{"formula": "Al", "sg": "Fm-3m", "case": "Mo migration by the vacancy mechanism, on Al's site, paired with a vacancy of Al", "xc": "DFT (r2SCAN)", "magnetic moment of the molybdenum atom in the minimum-energy configuration [Bohr magnetons]": 0, "defect relaxation volume in the ground state [Å^3]": -6.9, "minimum Mo-Al distance in the ground state [Å]": 2.77}